Computed values

Crystal & Symmetry & Theory & Hf 5d electron count per atom (filled states) & Mean energy of the filled hafnium 5d states measured from the Fermi level [eV] & V 3d electron count per atom (filled states) & Mean energy of the filled vanadium 3d states measured from the Fermi level [eV] & Ru 4d electron count per atom (filled states) & Mean energy of the filled ruthenium 4d states measured from the Fermi level [eV] \\
\hline
Hf5VRu4 intermetallic & P4/mmm, No. 123 & r²SCAN & 2.9 & -2.89 & 3.8 & -1.87 & 7.4 & -2.93 \\